BaIn2Bi [Cmcm]
functional: r2SCAN+rVV10
absorption of a small sphere in water (400 to 700 nm): 16 μm²/μm³
absorption of a small sphere in water (700 to 1350 nm): 7.9 μm²/μm³

CaAuInAl [Amm2]
functional: r2SCAN meta-GGA
absorption of a small sphere in water (400 to 700 nm): 12 μm²/μm³
absorption of a small sphere in water (700 to 1350 nm): 5.9 μm²/μm³

AgAu5Zn6 [Immm]
functional: r2SCAN meta-GGA
absorption of a small sphere in water (400 to 700 nm): 17 μm²/μm³
absorption of a small sphere in water (700 to 1350 nm): 1.3 μm²/μm³

BaSrMgGa [F-43m]
functional: r2SCAN meta-GGA
absorption of a small sphere in water (400 to 700 nm): 30 μm²/μm³
absorption of a small sphere in water (700 to 1350 nm): 6.6 μm²/μm³